Simulation summary

| Crystal | Symmetry | System | Method | Substitution energy E_sub [eV] |
|---|---|---|---|---|
| Ca5 H1 Sn3 | Fmmm | substitutional Sr on the Ca site (4-fold site), 1 in 20 | PET-OMat-S (machine-learned potential) | 0.23 |